Computed values

- CoHf3PdSi4 [Cm]: DFT-PBEsol theoretical band gap 0.00 eV